Computed values

Compound	Symmetry	System	Method	Result
Bi5GePt3	P31m, #157	(10-10) face, 11.4 Å slab	r²SCAN	surface energy 0.62 J/m2
In2Si2O7	Fd-3m	Ga substituting for In, 1 in 8	PBEsol	substitution energy -0.42 eV